Simulation summary

aluminum vanadium chloride Al2VCl8 [C2/c, No. 15] by r²SCAN+U+rVV10 → rms displacement at 298 K (Al, a) 0.142 Å, rms displacement at 298 K (Al, b) 0.155 Å, rms displacement at 298 K (Al, c) 0.122 Å, rms displacement at 298 K (V, a) 0.137 Å, rms displacement at 298 K (V, b) 0.150 Å, rms displacement at 298 K (V, c) 0.112 Å
Li3FeN2 [Ibam], at 300 K by r2SCAN → lattice thermal conductivity (a) 11 W/(m K), lattice thermal conductivity (b) 7.8 W/(m K), lattice thermal conductivity (c) 19 W/(m K)
calcium gallium nitride CaGaN [P4/nmm, No. 129] by r²SCAN + spin-orbit coupling (remark: The undoped crystal's own electrons and holes change the coefficient by 10 μV/K or more up to 10²¹ per cm³ at 300 K, up to 10²¹ at 600 K and up to 10²¹ at 900 K, and the second set's often at heavier doping and lower temperature too. Those values, of which some even have their sign reversed, hang on the overlap, and on giving electrons and holes the same relaxation time. r2SCAN can close a real gap. HSE06 gives these bands no gap) → undoped Seebeck coefficient (300 K) -6 μV/K, undoped Seebeck coefficient (600 K) -11 μV/K, undoped Seebeck coefficient (900 K) -17 μV/K
SrMgSbF [P4/nmm, No. 129] by r2SCAN → energy above hull 24 meV/atom, cohesive energy 3.89 eV/atom, density 4.45 g/cm³, formation energy with spin-orbit coupling -2.154 eV/atom
CoMnP2O7 [P1] by r²SCAN+U → isochoric specific heat at 298 K 0.633 J/(g K)
CaHfO3 [R-3] by r2SCAN → highest phonon frequency 686 cm-1, highest longitudinal phonon frequency at gamma 686 cm-1, mean phonon frequency 336 cm-1, Debye temperature of the mean phonon frequency 645 K, widest phonon gap 7 cm-1, zero point energy 62.6 meV/atom
BaHfGe2O7 [C2, No. 5] by r2SCAN → electron Frohlich coupling 2.41, electron polaron binding 132 meV, electron polaron mass 0.71 m_e, hole Frohlich coupling 5.88, mean longitudinal polar phonon 53 meV
cubic perovskite CsCdCl3 by r²SCAN+rVV10 → energy above hull 0.0 meV/atom, cohesive energy 3.07 eV/atom, density 4.11 g/cm³; vs observed: CsCdCl3 (P63/mmc): density = 3.96 g/cm³ (single crystal, measured density)
mixed-valence perovskite CsAuBr3 by HSE06 → electronic permittivity 8.84, refractive index 2.97, birefringence 1.387, reflectance below the gap 0.247, electronic polarisability 28.7 Å³ per formula unit
MgZrPd2Sb2 [I-42d] by r2SCAN → highest polar longitudinal frequency 228 cm-1
FeOF [P4_2/m, No. 84], at 600 kelvin by r²SCAN+U → frequency below which heat is carried in 100 nm grains (50%) 117 cm-1, frequency below which heat is carried in 100 nm grains (90%) 275 cm-1
Ba2SiN2 [Cmce, No. 64] by r²SCAN + spin-orbit coupling (remark: The undoped crystal's own electrons and holes change the coefficient by 10 μV/K or more up to 10²⁰ per cm³ at 300 K, up to 10²⁰ at 600 K and up to 10²¹ at 900 K, and the second set's often at heavier doping and lower temperature too. Those values, of which some even have their sign reversed, hang on the overlap, and on giving electrons and holes the same relaxation time. r2SCAN can close a real gap) → undoped conductivity over relaxation time (a, 300 K) 25 ×10¹⁸ per Ω m s, undoped conductivity over relaxation time (a, 600 K) 49 ×10¹⁸ per Ω m s, undoped conductivity over relaxation time (a, 900 K) 67 ×10¹⁸ per Ω m s, undoped conductivity over relaxation time (b, 300 K) 2.0 ×10¹⁸ per Ω m s, undoped conductivity over relaxation time (b, 600 K) 2.6 ×10¹⁸ per Ω m s, undoped conductivity over relaxation time (b, 900 K) 3.1 ×10¹⁸ per Ω m s
strontium niobium vanadium oxide SrNb2V2O11 [Cm, No. 8] by r2SCAN → largest electrons' part of the Pockels coefficient 0.66 pm/V
Li8SiO6 [P6_3cm, No. 185] by r2SCAN → highest polar longitudinal frequency 991 cm-1
SrSb2O6 [P6_3/mcm, No. 193], at 300 kelvin by r2SCAN → median speed (heat carriers along the best direction) 2.3 km/s, median lifetime (heat carriers along the best direction) 17 ps
magnesium zinc cobalt fluoride MgZnCoF6 [P-31c, No. 163] by r²SCAN+U → rms displacement at 298 K (F, c) 0.098 Å, rms displacement at 298 K (F, perpendicular to c) 0.093 Å